Formula	Case	Method	Remark	Result
bare a-Al2O3 surface	surface Al atom (bonded to 5 O, and to F of the adsorbate; 0.9 Å below the adsorbate-free surface's top heavy atom) beside reacted WF6 (split into F5W (on Al and O) and F (on Al)), adsorbed at an areal density of 0.90/nm²	PBEsol ΔSCF on r²SCAN+rVV10 geometries	its lab check passed, but had no case like this; one small patch, and a learned potential made the glass; other products may be lower	Al 2p3/2 core-level shift with respect to the substrate line 0.77 eV
La atom dissolved interstitially in amorphous Al3O3N	total cell charge +3, mean over cells of the lowest-energy site	DFT (r2SCAN)	a learned potential made the glass	Bader charge of La 2.12 e; net spin moment 0.0 μ_B